{"compound": "tetragonal MgMnRu4Ga2", "space_group": "P4/mmm, tetragonal", "system": "P4/mmm ordering, 67% unlike pairs", "method": "OFR2", "remark": "doubtful: it includes the strain energy of another functional's geometry", "total energy with respect to the P4/mmm configuration with 100% unlike-atom pairs [meV/atom]": 11.05}
{"compound": "MgTiRh4Zn2", "space_group": "I-4m2", "method": "N12", "remark": "doubtful: it includes the strain energy of another functional's geometry", "total energy with respect to the P4/mmm configuration with 100% unlike-atom pairs [meV/atom]": 11.45}